We ran r2SCAN meta-GGA on Cu3Au-type Ir3Ti and found that its resistivity temperature coefficient α at room temperature is 0.36 % per K, its 77 K resistivity is 1.9 μΩ-cm, its lowest 8 nm nanowire resistivity among the three axes at room temperature is 25 μΩ-cm, its current-weighted average electron MFP ⟨ℓ⟩ at room temperature is 7.7 nm, its Drude scattering time τ at room temperature is 10 fs and its electronic contribution to the thermal conductivity at room temperature (Wiedemann–Franz law) is 55 W m-1 K-1.
When MoSc (space group P4/nmm) is calculated with r2SCAN meta-GGA, the resistivity temperature coefficient α at room temperature is 0.37 % per K, the 77 K resistivity is 2.4 μΩ-cm, the lowest 8 nm nanowire resistivity among the three axes at room temperature is 28 μΩ-cm, the current-weighted average electron MFP ⟨ℓ⟩ at room temperature is 7.7 nm, the Drude scattering time τ at room temperature is 17 fs and the electronic contribution to the thermal conductivity at room temperature (Wiedemann–Franz law) is 39 W m-1 K-1.
We ran r2SCAN meta-GGA on Y2B3C2 (space group Cmmm) and found that its resistivity temperature coefficient α at room temperature is 0.48 % per K, its 77 K resistivity is 1.4 μΩ-cm, its lowest 8 nm nanowire resistivity among the three axes at room temperature is 27 μΩ-cm, its current-weighted average electron MFP ⟨ℓ⟩ at room temperature is 7.0 nm, its Drude scattering time τ at room temperature is 10 fs and its electronic contribution to the thermal conductivity at room temperature (Wiedemann–Franz law) is 34 W m-1 K-1.
When Ag3Pt (space group Pm-3m) is calculated with r2SCAN meta-GGA, the resistivity temperature coefficient α at room temperature is 0.35 % per K, the 77 K resistivity is 0.49 μΩ-cm, the lowest 8 nm nanowire resistivity among the three axes at room temperature is 17 μΩ-cm, the current-weighted average electron MFP ⟨ℓ⟩ at room temperature is 43 nm, the Drude scattering time τ at room temperature is 37 fs and the electronic contribution to the thermal conductivity at room temperature (Wiedemann–Franz law) is 280 W m-1 K-1.
We ran PBEsol + spin-orbit coupling on Zr3Hg (space group Pm-3n) and found that its resistivity temperature coefficient α at room temperature is 0.36 % per K, its 77 K resistivity is 4.0 μΩ-cm, its lowest 8 nm nanowire resistivity among the three axes at room temperature is 43 μΩ-cm, its current-weighted average electron MFP ⟨ℓ⟩ at room temperature is 8.3 nm, its Drude scattering time τ at room temperature is 15 fs and its electronic contribution to the thermal conductivity at room temperature (Wiedemann–Franz law) is 30 W m-1 K-1.
When MoAlB MAB phase (space group Cmcm) is calculated with r2SCAN meta-GGA, the resistivity temperature coefficient α at room temperature is 0.44 % per K, the 77 K resistivity is 1.8 μΩ-cm, the lowest 8 nm nanowire resistivity among the three axes at room temperature is 24 μΩ-cm, the current-weighted average electron MFP ⟨ℓ⟩ at room temperature is 12 nm, the Drude scattering time τ at room temperature is 23 fs and the electronic contribution to the thermal conductivity at room temperature (Wiedemann–Franz law) is 34 W m-1 K-1.
We ran r2SCAN meta-GGA on LaRh6Ge4 (space group P-6m2) and found that its resistivity temperature coefficient α at room temperature is 0.36 % per K, its 77 K resistivity is 4.2 μΩ-cm, its lowest 8 nm nanowire resistivity among the three axes at room temperature is 44 μΩ-cm, its current-weighted average electron MFP ⟨ℓ⟩ at room temperature is 9.3 nm, its Drude scattering time τ at room temperature is 18 fs and its electronic contribution to the thermal conductivity at room temperature (Wiedemann–Franz law) is 26 W m-1 K-1.
We ran r2SCAN meta-GGA on AlNb6Te (space group Pm-3) and found that its resistivity temperature coefficient α at room temperature is 0.37 % per K, its 77 K resistivity is 26 μΩ-cm, its lowest 8 nm nanowire resistivity among the three axes at room temperature is 200 μΩ-cm, its current-weighted average electron MFP ⟨ℓ⟩ at room temperature is 1.0 nm, its Drude scattering time τ at room temperature is 3.1 fs and its electronic contribution to the thermal conductivity at room temperature (Wiedemann–Franz law) is 4.0 W m-1 K-1.